DFT results

According to ωB97X-D3(BJ), gaseous SiH3(StBu)⁻ (doublet, anion of: (tert-butanethiolato)silane) (remark: the ion is at best metastable) has a largest H–Si–S bond angle of 161 deg.